DFT results

crystal & symmetry & theory & low-frequency dielectric constant \\
\hline
ordered CdGe$_{0.5}$Si$_{0.5}$As$_{2}$ & I$\bar{4}$ & r2SCAN and r2SCAN+rVV10 & 15.0 \\
ordered BaSe$_{0.75}$S$_{0.25}$ & Pmmm & r2SCAN and r2SCAN+rVV10 & 12.3 \\